Calculated properties

a free-standing (101) film of 12 cation layers cut from polar orthorhombic (Pca21) Hf0.5Zr0.5O2 (polar axis c, Hf and Zr in alternate planes, with 1 × (F⁻ added on the positive face and O replaced by F on the negative face) per 37 Å² cell) was studied in one-shot HSE06 on r2SCAN+rVV10 orbitals and geometries (remark: not checked against measurements; the k-mesh can miss a band edge), where its ionisation energy of the positively polarised face equals 7.66 eV, its IE of the P⁻ face equals 7.95 eV, its electron affinity (EA) on the face with positive polarisation charge equals 2.54 eV, its E_ea (negatively polarised face) equals 2.83 eV and its calculated E_g (counting any surface states) equals 5.1 eV.
Within r2SCAN meta-GGA, the asymmetric 52.2° grain boundary (5 -11 3)/(-5 -9 7) (Σ31) in fcc Cu is found to have an area-normalised excess volume of 0.23 angstrom and a min. Cu-Cu interatomic distance, d_min of 2.28 angstrom.
Feᵢ in monoclinic HfO₂ (P2₁/c) (charge +1, spin 3/2, about Ci symmetry, nucleus: Hf with 7 O at 2.04 to 2.24 Å, 3.8 Å from the atom with the most spin, mean of 2 alike) was studied in HSE06 hybrid DFT (remark: hardly checked against measurements for such a metal; the isotropic part lacks core polarization), where its isotropic hyperfine coupling constant of ¹⁷⁷Hf equals 1.77 MHz and its axial hyperfine constant b of hafnium-177 with A∥ = a + 2b equals 0.19 MHz.
Within r2SCAN meta-GGA, an O atom (of a hydroxyl; neighbours Ga at 1.96 Å (which has 5 O), Ga at 1.99 Å (5 O); H at 0.982 Å; 0.98 Å from the defect) at interstitial H (charge -1; as a hydroxyl; nearest metals Ga at 2.6 Å, Zn at 2.6 Å, Ga at 2.7 Å, Zn at 2.7 Å and In at 3.0 Å) in a-InGaZnO₄ model prepared by cooling at 270 K/ps (remark: such values missed their lab check; a learned potential made the glass; it may ionize in a larger cell; metals trap two of the electrons, and in HSE06 such forms are almost never as stable as charge +1; includes a lasting rearrangement of the glass; the sign means little, as η is near 1) is found to have a ¹⁷O NMR quadrupolar coupling parameter C_Q of -4.84 MHz and an asymmetry η_Q of the quadrupole coupling tensor of 0.96.
Si-doped monoclinic HfO₂ (P21/c) with 12.5% of the cations substituted and the dopants clustered on neighboring sites (Hf₂₈Si₄O₆₄ supercell, zero stress) was studied in r2SCAN+rVV10 (remark: the monoclinic phase is strongly distorted), where its angle between the a and c axes of the monoclinic cell (β) equals 97.5 degrees and its cell volume normalised by the number of cation sites equals 33.34 Å3.
Within r2SCAN-D4//PBE0-D3(BJ), the gas-phase reaction Hf(MeCp)(OiPr)3 → Hf(MeCp)(OiPr)2 + OiPr (remark: not checked against measurements) is found to have a bond-breaking enthalpy at 298 K of 452.8 kJ/mol.
the dissociative (e,2e) ionization of gas-phase TaF₅(NH₃) to NH₃⁺ and neutral TaF₅ was studied in B2GP-PLYP-D3(BJ)//ωB97X-D3(BJ) (remark: not checked against measurements), where its reaction threshold energy from thermochemistry at 0 K equals 11.41 eV.
Within r2SCAN+rVV10, the reaction Ru(dmpd)2 → C14H21Ru* + H* (by C-H scission; Ru(dmpd)2 = bis(2,4-dimethylpentadienyl)ruthenium) at a full inhibitor layer of aniline (bound by aniline → C6H6N* + ½ H2; 1.9 per nm²) on clean Ru(0001) surface (simulation cell cross-section 1.57 nm²) (remark: not checked against measurements) is found to have a saddle-point energy relative to the isolated reactants of 0.02 eV, a reaction barrier from the adsorbed state of 1.14 eV, a change in transition-state energy due to the inhibitor (inhibited − uninhibited, most favorable site on each) of 3.67 eV and a ΔE_rxn (separated reactants → adsorbed products) of -0.87 eV.
Within r2SCAN+rVV10, a C atom (in C12H33HfN4; bonded to 3 H and C; 1.1 Å above the adsorbate-free surface's top heavy atom) of reacted Hf(NEtMe)4 (turned into C12H33HfN4 (with H from the slab, on O)) on amorphous Al₂O₃ surface with OH at an areal density of 7.2 nm⁻² (areal coverage of 0.45 per square nanometer) (remark: one small patch, and a learned potential made the glass; the surface is metastable, as it has a lower form; other products may be lower) is found to have a C-H bond distance of 1.09 angstrom and a carbon–carbon bond length of 1.52 angstrom.
a single Ge adatom on graphene was studied in transition-state theory on rev-vdW-DF2 with r2SCAN+rVV10's prefactor (remark: the same calculation in r2SCAN+rVV10 missed its lab check on barriers; only a scale, as the barrier is under 3 kT), where its hopping rate per path in the easiest direction at 25 °C equals 4.1e+11 s⁻¹, its hopping rate per path in the easiest direction at 100 °C equals 4.3e+11 s⁻¹, its hopping rate per path in the easiest direction at 250 °C equals 4.7e+11 s⁻¹ and its hopping rate per path in the easiest direction at 400 °C equals 4.8e+11 s⁻¹.
Al_Ir in IrO₂ (P4₂/mnm) was studied in r2SCAN meta-GGA, where its net Bader charge of aluminum equals 2.60 e, its magnetic moment on the Al atom equals 0.0 Bohr magnetons, its Ω_rel equals -5.2 Å3 and its nearest Al–O separation equals 1.92 angstrom.
Within a mean-field microkinetic model on r2SCAN+rVV10//rev-vdW-DF2 (worse than guessing on published processes), thermally activated ALD of PtSi using PtF₆/Si₂H₆ cycles on PtSi(011) terminated by silicon (cell edges b < a < c) (doses: 10 Pa for 2 s then 100 Pa for 10 s, with 5 s purges) (remark: this model missed its lab check; some by-products' volatility is assumed; saturation is unsure, as dense layers rebuild the surface; self-limited growth; the amount may depend on the film's assumed reach; the outcome rests on a by-product's vapour pressure, which is very unsure) is found to have a net growth per cycle (GPC) of Pt at 200 °C of 6.4 atoms/nm² and a net growth per cycle (GPC) of Si at 200 °C of 6.3 atoms/nm².
Within r2SCAN+rVV10, the band of the skeletal bend at Hf bonded to three N and O (mixed with the skeletal bend at N bonded to two C and Hf; torsion of CH3 bonded to N; one mode per cell) at the reacting site after the step O-H* + Hf(NEtMe)4 → O-Hf(NEtMe)3* + HNEtMe on a-SiO₂ with 4.1 surface OH sites per nm² (supercell cross-section 1.5 nm²) (remark: such values missed their lab check in r2SCAN+rVV10; one small patch, and a learned potential made the glass; the product may have lower forms; less sure, as it couples to atoms that were held) is found to have a harmonic vibrational wavenumber ν̃ of 317 cm⁻¹ and a harmonic vibrational frequency upon H-to-D isotopic substitution of 273 cm⁻¹.
A Zn atom (bonded to 4 O; 3.79 Å from the defect) at an O vacancy (charge +2; the missing O was bonded to 2 In and 1 Ga; nearest metals In at 2.2 Å, Ga at 2.3 Å, In at 2.6 Å, In at 3.0 Å and Ga at 3.4 Å) in non-crystalline In–Ga–Zn oxide with [In]:[Ga]:[Zn] = 3:2:1 was studied in r2SCAN meta-GGA (remark: such values missed their lab check; a learned potential made the glass), where its ⁶⁷Zn quadrupolar coupling constant C_Q equals 21.1 MHz and its asymmetry η_Q of the quadrupole coupling tensor equals 0.34.
C on N's site next to a vacancy of N in Si2N2O (Cmc21) (charge -1, spin 1/2, about C1 symmetry, nucleus: C with 3 Si at 1.76 Å, part of the defect, 3.06 Å from the atom with the most spin) was studied in DD-PBE0 on HSE06 geometries, where its isotropic ¹³C hyperfine coupling constant equals -4.18 MHz, its dipolar part of the ¹³C hyperfine interaction, (A∥ − A_iso)/2 equals -0.49 MHz and its spin density integrated over the atom's Voronoi cell equals -0.004 electrons.
Within ωB97M-V/SMD//B3LYP-D4, the fourth transition state in the aqueous cleavage of the Si-N bond of Si(NH2)2(OH)-NHSiH3 (a cluster model of silicon nitride) by water (helped by acetic acid) (3 further explicit waters, etchant at 1 mol/L, associative path; at this point: Si-O forms) is found to have a Si-N Wiberg bond order (bond to the leaving group) of 0.71, a q_IAO(central Si) of 1.77 e, an IAO charge on the leaving N of -1.20 e and a Wiberg index of the developing Si···O bond of 0.19.
gaseous PH(tBu)⁺ (singlet, rearranged, cation of: (tert-butyl)hydridophosphorus) was studied in ωB97X-D3(BJ), where its closest P-H distance equals 1.396 angstrom and its closest P-C distance equals 1.643 angstrom.
Within HSE06 on r2SCAN geometries, a Ga atom (bonded to 5 O; to 4 O without the defect; 3.49 Å from the defect) at an O vacancy (charge +2; the missing O was bonded to 3 Ga; nearest metals Ga at 1.8 Å, Ga at 2.1 Å, Ga at 2.3 Å, In at 2.8 Å and Ga at 3.3 Å) in amorphous In-Ga-Zn oxide (In:Ga:Zn = 1:4:1) (remark: such values missed their lab check; a learned potential made the glass; includes a lasting rearrangement of the glass) is found to have a quadrupole interaction constant C_Q of the ⁷¹Ga nucleus of 15.6 MHz.
Nb on Mo's site beside an adatom of H in free-standing monolayer 2H-MoSe2 was studied in r2SCAN+rVV10 (remark: the same atoms are lower as another defect; not checked against measurements), where its formation energy when neutral (from bcc Nb, H2 gas and bcc Mo) equals -0.05 eV.
Within ωB97X-D3(BJ), gaseous SeF3⁺ (singlet, cation of: selenium trifluoride) is found to have a Hirshfeld charge on Se of 1.02 e and a Hirshfeld charge on each F atom of -0.01 e.
Within vdW-DF2, adsorbed BH₃ on bare W(110) (molecular adsorption, coverage 0.88 nm⁻²) (remark: the same calculation in r2SCAN+rVV10 missed its lab check) is found to have an adsorption energy relative to ½ B₂H₆ of -1.41 eV.
Within HSE06-D3(BJ)//r2SCAN+rVV10, the reaction Si-H* + SiHCl3 → Si-Cl* + SiH2Cl2 on Si(100)-(2×1) with H-Si-Si-H surface dimers (one H per dimer atom) (simulation cell cross-section 1.18 nm²) (remark: not checked against measurements) is found to have a ΔE_rxn (separated reactants → adsorbed products) of -0.39 eV, an energy of the separated products relative to the separated reactants of -0.04 eV and an E_des of the gaseous product of 0.35 eV.
Within r2SCAN meta-GGA, RuAl (CsCl prototype), Σ3 (112)[11̄0] symmetric tilt grain boundary, W on Al site (solute on the most highly compressed Al site, 0.87 nm² of boundary per solute atom) (remark: not checked against measurements; the host has moments that may be an artifact) is found to have an E_seg vs. substitutional solute in bulk RuAl (E_seg < 0: segregation favored) of 0.12 eV.
Within RPBE, LiNbO₃ (R3c) (LiNbO₃ structure, sheared on the (112̄0) plane in the [11̄00] direction, all other stresses zero) (remark: past the peak, where the crystal may have given way) is found to have a true shear stress τ at γ = 14.9% of 4.02 GPa.